DFT results

When C14H12Ag2N8S2 (Aea2) is calculated with r2SCAN with spin–orbit coupling, the valence spin splitting is 16 meV, the valence spin splitting coefficient α is 0.19 eV Å and the conduction spin splitting is 0.00 meV.

We ran r2SCAN+rVV10 shifted to the HSE06 gap on monoclinic Al1 La1 Te3 (#12) and found that its computed onset above band gap is 0.70 eV, its onset of direct absorption at 10 per μm is 2.57 eV, its direct absorption at 589 nm is 1.6 per μm and its efficiency of an ideal solar cell 0.5 μm thick by direct absorption is 15.1 %.

When the 99Ru Mössbauer effect in orthorhombic Ru2 Ta3 V1 (#65) is calculated with r2SCAN, the mean isomer shift against Ru metal is 0.02 mm/s.

We ran r2SCAN+U on T′-Sm2CuO4 and found that its formation energy is -3.0 eV per atom.